{"compound": "W solute atom at the [1-10]-axis Σ11 symmetric tilt CSL boundary on the (113) plane of fcc Cu", "system": "solute on the most highly compressed Cu site, 0.85 nm² of boundary per solute atom", "method": "DFT (r2SCAN)", "remark": "this method missed its lab check", "impurity segregation energy with respect to the substitutional position in bulk Cu (negative = attractive) [eV]": -0.07}